Calculated properties

At the AM05 level, CoCsCl3 [P63/mmc] (ferromagnetic order) (remark: doubtful: it includes the strain energy of another functional's geometry) shows a formation enthalpy of -1.1 eV atom⁻¹.

At the GGA-PBE level, SnSi5 [Cmc21] shows a formation enthalpy of 0.2 eV atom⁻¹.

According to r²SCAN, InScYN3 [P3m1] has a formation enthalpy of -1.3 eV atom⁻¹.

According to r²SCAN, SnZnPAs [Pmm2] has a formation enthalpy of -0.3 eV atom⁻¹.

According to DFT-LDA, NiPtCo2 [Pmmm] (remark: doubtful: it includes the strain energy of another functional's geometry) has a formation enthalpy of 0.0 eV atom⁻¹.

At the GGA-PBE level, Ti2CdSi [Imma] (remark: doubtful: it includes the strain energy of another functional's geometry) shows a formation enthalpy of -0.2 eV atom⁻¹.

According to GGA-PBE, 2H-SiC has a formation enthalpy of -0.3 eV atom⁻¹. In the lab, SiC (cubic, F-43m) shows a formation enthalpy of -66.9 kJ/mol, or -0.347 eV/atom (298 K).

According to GGA-PBEsol, WSiC2 [P3m1] (P3m1 ordering, 25% unlike pairs) has a formation enthalpy of 0.2 eV atom⁻¹.

According to r²SCAN, GaB6P7 [R3m] has a formation enthalpy of -0.4 eV atom⁻¹.

According to DFT-LDA, TiHf3Se8 [Cmmm] has a formation enthalpy of -0.9 eV atom⁻¹.

At the GGA-PBE level, NaLi3H4 [Pmmm] shows a formation enthalpy of -0.3 eV atom⁻¹.

According to PET-OMAD-S (machine-learned potential), Al3B5Sb8 [P3m1] (remark: doubtful: it includes the strain energy of another functional's geometry) has a formation enthalpy of 0.4 eV atom⁻¹.

At the SevenNet-l3i5 (machine-learned potential) level, Ru6GaSn [P-6m2] shows a formation enthalpy of 0.1 eV atom⁻¹.

At the GGA-PBEsol level, ZnMgS2 [R3m] shows a formation enthalpy of -1.1 eV atom⁻¹.

At the r2SCAN+D3(BJ) level, Zn2PF [P-6m2] shows a formation enthalpy of -1.0 eV atom⁻¹.

According to GGA-PBEsol, Zn2Cu3O5 [R-3m] has a formation enthalpy of -0.8 eV atom⁻¹.